formula & case & functional & remark & mean F-La ICOHP (added F bonded to 3 La) [eV] & mean F-La bond order ICOBI (added F bonded to 3 La) \\
\hline
a rearranged form of hydroxylated hexagonal La2O3(0001), with OH, after replacing 7.5 OH per nm² by F & 1.20 nm² cell & r2SCAN+rVV10 & from a provisional projection & -2.62 & 0.29 \\